DFT results

Crystal  Space group  Theory  Result
V3Ni10Cu5Pb2  P-4m2  DFT (r2SCAN)  weighted surface energy γ̄ (Wulff shape) 0.65 J/m2; area fraction of the dominant facet family in the Wulff shape 77 %; flatness of the Wulff polyhedron 6.56; elongation of the Wulff polyhedron 1; ECS sphericity 0.55; 5 nm particle formation energy 0.049 eV atom⁻¹
rhombohedral Li₈Ti₁₂B₃₂I  R3̄m, No. 166  DFT (r2SCAN)  weighted surface energy γ̄ (Wulff shape) 0.51 J/m2; area fraction of the dominant facet family in the Wulff shape 86 %; flatness of the Wulff polyhedron 13.42; elongation of the Wulff polyhedron 1; ECS sphericity 0.38